alpha-tin selenide; HSE06; calculated band gap 1.2 eV; vs measured: band gap 0.9 eV (Pnma, indirect)